DFT results

learned potential, on a structure that it relaxed and DFT didn't gives a (112̄1)-oriented NiBaTeO₆ surface (space group P312) a MLIP adsorption energy of OH at the MLIP-relaxed geometry, without DFT relaxation of 0.51 eV.
r²SCAN gives the (21-31) surface of NiPdP (space group P-62m) (no spin) a surface formation energy of 1.0 J/m².
the study of a defect (r²SCAN, against HSE06's band edges) gives Alᵢ in LiNbO3-type SnZnO₃ a defect formation energy at mid-gap under the most favorable growth conditions of -1.23 eV and an interstitial E_f at E_F = E_g/2 (elemental chemical potential) of -5.53 eV.
r²SCAN predicts that Cu7Si (space group Fm-3m) has an elongation of the equilibrium morphology of 1, a particle flatness (Wulff model) of 1, an area-averaged γ of the equilibrium crystal shape (ECS) of 1.52 J/m², a formation energy of a 5-nanometer particle of 0.102 eV/atom, a sphericity of the equilibrium crystal shape of 0.93 and a proportion of the equilibrium crystal habit covered by {100} faces of 16.9 %.
GGA-PBEsol predicts that Tc5Si3 (space group I4/mcm) has a formation energy from the elements of -0.4 eV/atom.
GGA-PBEsol gives Ti4As3 (space group I-43d) a formation energy from the elements of -1.0 eV/atom.
r²SCAN gives a (301̄)-oriented Cd₂Ge₂AsP₃ surface (space group C2) a surface formation energy of 0.7 J/m².
r²SCANh predicts that MnZn₁₆Tl₁₅Li₁₆S₃₂ (space group P1) has a mean atomic volume of 21 Å3/atom.
r²SCAN gives orthorhombic Ni₃As₂O₈ a modulus of rigidity of 76 GPa and an elastic modulus of 196 GPa.
the study of adsorption in HSE06+D4 (starting from r²SCAN's structures) gives a (210)-oriented BiRhSm surface (space group Pnma) an adsorption energy ΔE_H calculated with HSE06+D4 of -0.79 eV, an adsorption energy E_ads of CO calculated using HSE06 with the D4 dispersion correction of -2.20 eV and an E_ads(H) − E_ads(CO) (HSE06+D4) of 1.40 eV.
r²SCANh predicts that BiInTe (space group Pnma) has a calculated energy gap of 1.3 eV.
r²SCAN predicts that Hf2Re3Mn (space group P63/mmc) has a volumetric mass density of 16.06 g/cm3, a formation energy with respect to competing phases of -44 meV atom⁻¹, an atomization energy per atom of 6.87 eV/atom and an electronic DOS g(E_F) of 0.61 per eV per atom.
HSEsol gives ZnCd₁₆Mg₇Se₁₆S₈ (space group Pm) a calculated band gap including spin-orbit coupling of 2.21 eV, a volumetric mass density of 4.76 g/cm3 and a formation energy with respect to competing phases of 42 meV atom⁻¹.
r²SCAN+U gives double perovskite MoNiBa₂O₆ an elongation of the equilibrium morphology of 1, a particle flatness (Wulff model) of 1, an area-averaged γ of the equilibrium crystal shape (ECS) of 1.04 J/m² and a formation energy of a 5-nanometer particle of -2.378 eV/atom.
HSE predicts that Ca3Al2P4 (space group C2/c) has a N_v*K* for holes (HSE06) of 1.3, a m_h* in the lightest direction (HSE06) of 0.21 m_e, a largest eigenvalue of the HSE06 hole effective mass tensor of 1.03 m_e, a smallest HSE06 direct gap between the top two valence bands near the band edge of 0.41 eV, an assured valence-band Fermi surface complexity factor N_v*K* from HSE06 of 1.3 and an assured m*_DOS,h (HSE06) of 0.49 m_e.
r²SCAN gives Vac_C× in AlV₄C₃ MAX phase (C-rich) an energy of formation of 0.3 eV.